Simulation summary

r2SCAN predicts that monoclinic Ba$_{4}$LaRu$_{3}$O$_{12}$ (Cm, no. 8) has a formation energy of -2.35 eV/atom.

r2SCAN gives K2PdS8O26 (P-1) a formation energy of -1.34 eV/atom.

r2SCAN predicts that monoclinic Gd$_{3}$Lu$_{13}$O$_{24}$ (C2, no. 5) has a formation energy of -3.83 eV/atom.

r2SCAN predicts that orthorhombic ordered SrMg$_{2.5}$Zn$_{1.5}$ (Cmc2$_{1}$, no. 36) has a formation energy of -0.10 eV/atom.